Computed values

r²SCAN+rVV10 predicts that a capacitor at V = 0 (film: wurtzite Al0.86B0.14N (0001), both electrodes: VN (111) with V termination) (8 cation planes thick, ordered alloy with zigzag chains of the rarer cation, rock-salt VN strained to fit the film, single domain, at the interface that the polarization points toward) (remark: not checked against measurements; an interface reacted; the film reconstructed here) has an areal number density of film B to electrode V contacts of 1.8 per nm², a minimum distance between B in the film and V in the electrode of 2.83 Å and a mean separation of film B and electrode V atoms in contact across the interface of 2.83 Å.